| formula | functional | remark | reaction enthalpy at 298 K [eV] |
|---|---|---|---|
| the reaction Mo(CH2CHCHCH2)3(g) + 6 N2H4(g) → Mo(s) + 12 HCN(g) + 15 H2(g) | ωB97M(2) with measured sublimation enthalpies | the same calculation in ωB97M-V missed its lab check | 7.52 |